First-principles data

| crystal | symmetry | method | result |
|---|---|---|---|
| Ni5PdO8 | Pmmm | DFT-r2SCAN | ρ 6.17 g/cm³; energy above the lowest-energy combination of other phases 43 meV atom⁻¹; E$_{coh}$ 4.57 eV/atom |
| Fe4CoPd3 | Im-3m | DFT-r2SCAN | magnetization M 2.0 μB per atom |